{"formula": "Ca3(PO4)2", "sg": "R-3m", "xc": "HSE06", "calculated band gap [eV]": 7.48}
{"formula": "hexagonal BeSe", "sg": "No. 186", "xc": "HSE06+D3", "calculated band gap [eV]": 3.95, "experiment": "BeSe (adamantine, F-43m): band gap 4.3 eV (300 K)"}
{"formula": "BiInO3", "sg": "Pna21", "xc": "HSE06", "calculated band gap [eV]": 4.23}
{"formula": "cubic Rb3Bi2P3O12", "sg": "No. 230", "xc": "HSE06", "calculated band gap [eV]": 3.78}